Simulation summary

formula, symmetry, system, method, result
Ti4RuPd, P4/mmm, -1% biaxial strain in the (001) plane, PET-MAD-S 1.6 (machine-learned potential), "energy relative to the unstrained cell 1.458 meV/atom; mean in-plane stress, positive in tension -1.423 GPa"
cubic titanium manganese rhodium germanide TiMnRhGe, No. 216, biaxially strained by +0.8% in the (001) plane, PBEsol, "energy relative to the unstrained cell 1.823 meV/atom; mean in-plane stress, positive in tension 3.171 GPa"
rhombohedral TiSiC₂, No. 160, biaxially strained by +2% in the (0001) plane, rev-vdW-DF2, "energy relative to the unstrained cell 10.97 meV/atom; mean in-plane stress, positive in tension 7.322 GPa"
orthorhombic rubidium sodium hydride RbNa₂H₃, No. 71, [001] axis strained uniaxially by +0.75%, PBEsol, "energy relative to the unstrained cell 0.098 meV/atom; uniaxial stress, positive in tension 0.233 GPa"